When elemental silicon (Si) (space group #194) is calculated with DFT-PBE, the D(E) averaged from about 0.2 eV below to about 0.2 eV above E_F is 0.403 states/eV per atom.
We ran DFT-PBEsol on 1T-tantalum(IV) selenide (at 2 GPa) and found that its D(E) averaged from about 0.2 eV below to about 0.2 eV above E_F is 0.463 states/eV per atom and its mean Fermi velocity ⟨v_F⟩ is 6.082 10⁵ m/s.
We ran DFT-PBEsol on AgIn2 (space group I4/mmm) (started as I4/mmm) and found that its D(E) averaged from about 0.2 eV below to about 0.2 eV above E_F is 0.435 states/eV per atom and its mean Fermi velocity ⟨v_F⟩ is 11.49 10⁵ m/s.
When Zr3C2 (space group #194) (at 4 GPa) is calculated with DFT (LDA), the D(E) averaged from about 0.2 eV below to about 0.2 eV above E_F is 0.212 states/eV per atom.
We ran BLYP on HfWO4 (space group P4/mmm) and found that its D(E) averaged from about 0.2 eV below to about 0.2 eV above E_F is 0.874 states/eV per atom, its Voigt–Reuss–Hill shear modulus is 107.3 GPa, its Young's modulus (Voigt–Reuss–Hill average) is 281.5 GPa, its Poisson's ratio ν_H in the Hill approximation is 0.311, its polycrystalline P-wave velocity is 6.020 km/s and its transverse sound velocity v_t of the polycrystalline aggregate is 3.150 km/s.
When Hf3Zr4In (space group Pmm2) is calculated with r2SCAN+rVV10, the D(E) averaged from about 0.2 eV below to about 0.2 eV above E_F is 0.781 states/eV per atom.
We ran DFT-PBEsol on NbTi3Si2Ge2 (space group Pmmm) and found that its D(E) averaged from about 0.2 eV below to about 0.2 eV above E_F is 0.612 states/eV per atom.
We ran DFT-PBE on TiHf2CN2 (space group #164) and found that its D(E) averaged from about 0.2 eV below to about 0.2 eV above E_F is 0.333 states/eV per atom.
When 1T-niobium(IV) telluride (space group #164) (-3% (0001) biaxial strain) is calculated with PBE+D3(BJ), the D(E) averaged from about 0.2 eV below to about 0.2 eV above E_F is 0.719 states/eV per atom, the mean Fermi velocity ⟨v_F⟩ is 4.507 10⁵ m/s, the strain energy per atom is 18.99 meV/atom and the mean biaxial stress (tension positive) is -4.102 GPa.
We ran DFT-PBE on Co3ZnSi5 (space group P3m1) (+3.6% biaxial strain in the (0001) plane) (remark: doubtful) and found that its D(E) averaged from about 0.2 eV below to about 0.2 eV above E_F is 0.548 states/eV per atom and its strain energy per atom is 23.25 meV/atom.
We ran optB88-vdW on Li6CuAl (space group #187) and found that its D(E) averaged from about 0.2 eV below to about 0.2 eV above E_F is 0.392 states/eV per atom.
When Nb4VN5 (space group #87) is calculated with DFT-PBEsol, the D(E) averaged from about 0.2 eV below to about 0.2 eV above E_F is 0.530 states/eV per atom, the near-E_F spin polarization is 28.85 % and the largest on-site spin moment is 1.226 μ_B.
When SnAsGe2 (space group #25) (at 4 GPa) is calculated with DFT-PBEsol (remark: doubtful), the D(E) averaged from about 0.2 eV below to about 0.2 eV above E_F is 0.375 states/eV per atom.
We ran DFT-r2SCAN on BaSrSn6 (space group Fm-3m) (remark: doubtful: the k-mesh, or the interpolation on it, may be too coarse) and found that its D(E) averaged from about 0.2 eV below to about 0.2 eV above E_F is 0.362 states/eV per atom.
We ran DFT-PBEsol on Hf2MoN3 (space group #139) (remark: doubtful) and found that its D(E) averaged from about 0.2 eV below to about 0.2 eV above E_F is 0.405 states/eV per atom.
We ran LAK on LuLaPCl (space group #160) and found that its D(E) averaged from about 0.2 eV below to about 0.2 eV above E_F is 0.361 states/eV per atom and its mean Fermi velocity ⟨v_F⟩ is 5.180 10⁵ m/s.
When Li3In2 (space group #166) is calculated with DFT-PBEsol, the D(E) averaged from about 0.2 eV below to about 0.2 eV above E_F is 0.218 states/eV per atom.
When Pt4GeSi (space group #187) (at 6 GPa) is calculated with revPBE, the D(E) averaged from about 0.2 eV below to about 0.2 eV above E_F is 0.477 states/eV per atom.
We ran DFT-r2SCAN on WCo2Al (space group #123) (cell parameters taken from NbCo2Al) and found that its D(E) averaged from about 0.2 eV below to about 0.2 eV above E_F is 0.467 states/eV per atom and its mean Fermi velocity ⟨v_F⟩ is 3.909 10⁵ m/s.
When BaAl4 (space group #139) is calculated with MS2, the D(E) averaged from about 0.2 eV below to about 0.2 eV above E_F is 0.237 states/eV per atom.
We ran DFT-PBE on HfNb2N3 (space group #164) (cell parameters taken from TiNb2N3) and found that its D(E) averaged from about 0.2 eV below to about 0.2 eV above E_F is 0.405 states/eV per atom.
When RbScNb2O6 (space group #121) (cell parameters taken from RbScRu2O6) is calculated with DFT-PBEsol, the D(E) averaged from about 0.2 eV below to about 0.2 eV above E_F is 0.525 states/eV per atom.
We ran DFT-PBE on a 2D form of LuNbSe4 (+1.5% in-plane uniaxial strain perpendicular to the shortest lattice vector) and found that its D(E) averaged from about 0.2 eV below to about 0.2 eV above E_F is 0.153 states/eV per atom, its strain energy per atom is 1.456 meV/atom and its uniaxial stress (tension positive) is 0.782 N/m.
We ran DFT-PBEsol on HfTa2Nb2C5 (space group #8) (+1.6% (001) biaxial strain) and found that its D(E) averaged from about 0.2 eV below to about 0.2 eV above E_F is 0.323 states/eV per atom and its mean biaxial stress (tension positive) is 10.49 GPa.
We ran MS2 on TaGa3 (space group I4/mmm) (-1% biaxial strain in the (001) plane) and found that its D(E) averaged from about 0.2 eV below to about 0.2 eV above E_F is 0.181 states/eV per atom.
We ran DFT-PBEsol on Cu2CdZnO4 (space group #123) and found that its D(E) averaged from about 0.2 eV below to about 0.2 eV above E_F is 0.495 states/eV per atom, its Voigt–Reuss–Hill shear modulus is 44.42 GPa, its Young's modulus (Voigt–Reuss–Hill average) is 122.9 GPa, its C11 is 223.8 GPa, its C12 is 154.2 GPa and its C13 is 149.3 GPa.
When face-centered cubic metallic silver is calculated with DFT-PBE (remark: doubtful), the D(E) averaged from about 0.2 eV below to about 0.2 eV above E_F is 0.252 states/eV per atom.
We ran optB88-vdW on TiCoSi (space group #189) (+1.5% uniaxial strain parallel to [0001]) and found that its D(E) averaged from about 0.2 eV below to about 0.2 eV above E_F is 0.687 states/eV per atom.
We ran DFT-PBEsol on BiP3Se2Te4 (space group #44) (at 6 GPa) (remark: doubtful: it relaxed to a cell whose proportions differ from the given one's by over 8%) and found that its D(E) averaged from about 0.2 eV below to about 0.2 eV above E_F is 0.471 states/eV per atom.
When a 2D form of Ta2SiSe2 (cell parameters taken from Ta2SiS2) is calculated with DFT-PBEsol, the D(E) averaged from about 0.2 eV below to about 0.2 eV above E_F is 0.324 states/eV per atom.
When Co4InBi (space group #187) (at 12 GPa) is calculated with SCAN (remark: doubtful: the cells may be in different spin or electronic states, so their differences needn't come from the stated change), the D(E) averaged from about 0.2 eV below to about 0.2 eV above E_F is 0.721 states/eV per atom, the near-E_F spin polarization is -41.17 % and the largest on-site spin moment is 1.526 μ_B.
When Fe3In2 (space group R-3m) (+1% biaxial strain in the (0001) plane) is calculated with DFT-PBE, the D(E) averaged from about 0.2 eV below to about 0.2 eV above E_F is 0.829 states/eV per atom, the near-E_F spin polarization is -47.03 % and the largest on-site spin moment is 2.080 μ_B.